Computed values

Calculations on PS₃F [Pc] with r²SCAN+rVV10 yield a second-order elastic constant C46 of -0.6 GPa. With r²SCAN+rVV10, we obtain for ZnBaSiS₄ [Fdd2] a distance between the nearest silicon and sulfur atoms of 2.11 Å, a distance between the nearest zinc and sulfur atoms of 2.28 Å and a distance between the nearest barium and sulfur atoms of 3.18 Å. Calculations on Na3Sr2EuBiSb2 [Amm2] with r²SCAN+rVV10 yield an energy above hull (E_hull) of 2 meV per atom, an atomisation energy per atom of 2.95 eV per atom, a D_calc of 4.98 g/cm³ and a formation energy with SOC of -0.967 eV per atom. With r2SCAN meta-GGA, we obtain for La4RhAu [P4/mcc] an Au 5d electron count per atom (filled states) of 9.5 and a gold 5d band centre (filled states only, Fermi level at zero) of -4.97 eV. With r²SCAN+U, we obtain for CoFeCrO4 [Imma] an O 2p electron count per atom (filled states) of 5.1 and a centre of gravity of the occupied O 2p states with respect to the top of the valence band of -3.88 eV. Calculations on LaNiGeN [P4/nmm] with r2SCAN meta-GGA yield a d(log moment)/d(log volume) of 1.04 and a bulk modulus of elasticity of 135 GPa. With r2SCAN meta-GGA, we obtain for Rh₃Cr [Pmmn] a DOS at the Fermi level of 1.10 per eV per atom. Calculations on Ni₂Zr₉P₄ [P4/mbm] with r2SCAN meta-GGA yield a rigidity modulus of 82.7 GPa, an E of 209 GPa, a Poisson ratio of 0.26, a D_calc of 6.59 g/cm³, a bulk modulus of elasticity of 146 GPa and an A^U of 0.25. With r2SCAN meta-GGA, we obtain for InHf₃C [Cmcm] a Fermi-level DOS projected onto Hf 5d orbitals (per eV per Hf atom) of 0.71, a Fermi-level DOS projected onto In 5s orbitals (per eV per In atom) of 0.017, a Fermi-level DOS projected onto In 5p orbitals (per eV per In atom) of 0.17 and a Fermi-level DOS projected onto C 2p orbitals (per eV per C atom) of 0.066. Calculations on Ga₄CuPdSr₂ [Amm2] with r2SCAN meta-GGA yield an absorptive part of the interband relative permittivity at 3 eV of 12 and an absorptive part of the interband relative permittivity at 5 eV of 4.4. With r2SCAN meta-GGA, we obtain for Al₃PdHf₂ [P6₃/mmc] a mean interband ε″ (800–2500 nm) of 36. With r2SCAN meta-GGA, we obtain for MgCaGe [Pnma] a formation enthalpy of -0.66 eV per atom. Calculations on V5MoFe4 [P4/mmm] with r2SCAN meta-GGA yield a second-order elastic constant C11 of 276 GPa, a second-order elastic constant C12 of 72.0 GPa, a second-order elastic constant C13 of 64.7 GPa, a second-order elastic constant C33 of 269 GPa, a second-order elastic constant C44 of 74.8 GPa and a second-order elastic constant C66 of 83.0 GPa. With r2SCAN meta-GGA, we obtain for PtNi₃Co₃ [P6₃/m] a mean net atomic charge of Co from Bader analysis of 0.33 e, a mean net atomic charge of Ni from Bader analysis of -0.04 e and a mean net atomic charge of Pt from Bader analysis of -0.88 e. With r²SCAN + SOC, we obtain for LaCuTeS [P21/c] a valence-band spin splitting Δv of 0.00 meV, a k-linear spin-splitting coefficient of the valence band of 0.00 eV Å, a CB spin splitting of 0.00 meV and a coefficient α of the linear-in-k spin splitting in the conduction band of 0.00 eV Å. With r2SCAN meta-GGA, we obtain for hexagonal CoMnSi a perceptual lightness L* of 79, a color coordinate a* of -2, a yellowness (b*) of 9 and a chroma C* of 9.